First-principles data

r²SCAN gives hydrogen interstitial defect in a-In-Sn-O, In/Sn = 1/1 (charge -1, with H bonded to Sn at 1.83 Å, In at 2.05 Å, and 2.57 Å from the nearest O) (remark: a learned potential made the glass; this method's wavenumbers just missed their lab check) an ω_max of H (harmonic) of 1568 cm-1 and a QTAIM charge of H of -0.44 e. r²SCAN predicts that an O vacancy holding one H in amorphous In-Sn-Zn oxide (In:Sn:Zn = 3:1:2) (charge +1, with H bonded to Zn at 1.89 Å, In at 1.96 Å, In at 2.07 Å, and 2.57 Å from the nearest O) (remark: a learned potential made the glass; this method's wavenumbers just missed their lab check) has an ω_max of H (harmonic) of 1309 cm-1 and a QTAIM charge of H of -0.48 e. r²SCAN predicts that hydrogen interstitial defect in a-In-Sn-O, In/Sn = 9/1 (charge -1, with H bonded to In at 1.77 Å, In at 2.04 Å, and 2.43 Å from the nearest O) (remark: a learned potential made the glass; this method's wavenumbers just missed their lab check) has an ω_max of H (harmonic) of 1736 cm-1 and a QTAIM charge of H of -0.44 e. r²SCAN predicts that an O vacancy holding one H in amorphous In-W oxide (In:W = 5:1) (charge +1, with H bonded to In at 1.78 Å, In at 2.06 Å, In at 2.44 Å, and 2.62 Å from the nearest O) (remark: a learned potential made the glass; this method's wavenumbers just missed their lab check) has an ω_max of H (harmonic) of 1689 cm-1 and a QTAIM charge of H of -0.45 e. r²SCAN predicts that H at V_O in a-InGaSnZnO (In:Ga:Sn:Zn = 2:1:1:2 at.) (charge +1, with H bonded to In at 1.78 Å, In at 2.19 Å, and 2.65 Å from the nearest O) (remark: a learned potential made the glass; this method's wavenumbers just missed their lab check) has an ω_max of H (harmonic) of 1620 cm-1 and a QTAIM charge of H of -0.43 e. r²SCAN gives V_OH defect (one H inside an O vacancy) in amorphous SnO2 (charge +1, with H bonded to Sn at 1.69 Å, and 2.65 Å from the nearest O) (remark: a learned potential made the glass; this method's wavenumbers just missed their lab check) an ω_max of H (harmonic) of 1980 cm-1 and a QTAIM charge of H of -0.26 e. r²SCAN gives an O vacancy holding one H in amorphous In-Sn-Zn oxide (In:Sn:Zn = 4:1:1) (charge +1, with H bonded to In at 1.91 Å, Sn at 1.96 Å, and 2.28 Å from the nearest O) (remark: a learned potential made the glass; this method's wavenumbers just missed their lab check) an ω_max of H (harmonic) of 1400 cm-1 and a QTAIM charge of H of -0.46 e. r²SCAN predicts that hydrogen interstitial defect in a-Sn-Zn-O, Sn/Zn = 2/1 (charge -1, with H bonded to Zn at 1.73 Å, Sn at 1.85 Å, and 2.28 Å from the nearest O) (remark: a learned potential made the glass; this method's wavenumbers just missed their lab check) has an ω_max of H (harmonic) of 1466 cm-1 and a QTAIM charge of H of -0.42 e. r²SCAN predicts that an O vacancy holding one H in amorphous In-Ge oxide (In:Ge = 5:1) (charge -1, with H bonded to In at 1.81 Å, In at 2.08 Å, In at 2.26 Å, and 2.32 Å from the nearest O) (remark: a learned potential made the glass; this method's wavenumbers just missed their lab check) has an ω_max of H (harmonic) of 1539 cm-1 and a QTAIM charge of H of -0.50 e. r²SCAN gives substitutional hydrogen on an oxygen site, H_O, in amorphous indium gallium tin oxide (In:Ga:Sn = 4:1:1) (charge +1, with H bonded to In at 1.78 Å, In at 1.90 Å, and 2.77 Å from the nearest O) (remark: a learned potential made the glass; this method's wavenumbers just missed their lab check) an ω_max of H (harmonic) of 1818 cm-1 and a QTAIM charge of H of -0.42 e.